* Al12As9SbP2 in Pm, (010) plane strained biaxially by +2.4%, remaining dimensions unchanged: DFT-PBEsol (remark: doubtful: it includes the strain energy of another functional's geometry) energy relative to the unstrained cell 24.65 meV/atom
* Ca2AlTaO6 in I4/m, -3% strain applied along the [100] axis: DFT (LDA) energy relative to the unstrained cell 8.632 meV/atom, uniaxial stress, positive in tension -8.372 GPa
* CuPt-ordered GaAlAs2, -1.5% strain applied along the [0001] axis: DFT-PBE energy relative to the unstrained cell 2.335 meV/atom, uniaxial stress, positive in tension -1.831 GPa
* Mg3Zn2O5 in R-3m, (0001) biaxial strain, ε = -3%: rigid-ion Morse (force field) energy relative to the unstrained cell 20.65 meV/atom, mean in-plane stress, positive in tension -12.44 GPa
* ScInN2 in Cm, shear strain of +1.2% between the [001] and [010] directions: DFT-PBE energy relative to the unstrained cell 0.269 meV/atom, shear stress 0.474 GPa
* ε-Hf3N2, (0001) biaxial strain, ε = +1%: SevenNet-l3i5 (machine-learned potential) energy relative to the unstrained cell 3.143 meV/atom, mean in-plane stress, positive in tension 3.521 GPa
* ScGaAl2O6 in R3, (10-10) biaxial strain, ε = +1.2%: CHGNet 0.3.0 (machine-learned potential) energy relative to the unstrained cell 2.547 meV/atom, mean in-plane stress, positive in tension 3.307 GPa
* InN, (0001) biaxial strain, ε = +1%: GFN1-xTB (tight binding) energy relative to the unstrained cell 1.436 meV/atom, mean in-plane stress, positive in tension 1.298 GPa